First-principles data

r2SCAN run on N on O's site in a stack of orthorhombic Hf0.5Zr0.5O2 between W(001) electrodes with 6.0 more O per nm², topmost electrode plane facing the oxide at interface 1, 1 W + 2 Zr ligands, Ns = 7.5×10¹³ cm⁻² (remark: one site in one model; the defect moves or rebonds away from this site; includes another atom's leaving its site) finished: d_min of the N atom (bond to W) = 1.93 Å, Bader charge of the N atom = -1.49 e